Simulation summary

β-Si$_3$N$_4$(0001) functionalized with NH$_2$ at 6.0/nm² and NH at 6.0/nm², band of the symmetric C-H stretch of CH3 bonded to N (2 modes per cell) at the reacting site after the step N-Hf(NH2)(NMe2)2* + NH3 → N-Hf(NH2)2(NMe2)* + HNMe2 (earlier: Hf(NMe2)4 binds at N-H and loses NMe2 as HNMe2, then NH3 replaces the grafted group's NMe2 with NH2, releasing HNMe2), A$_{cell}$ = 1.5 nm² / rev-vdW-DF2 (remark: not checked against measurements; the product may have lower forms) / integrated IR absorption intensity per cell, polarised along the surface normal: 15 km/mol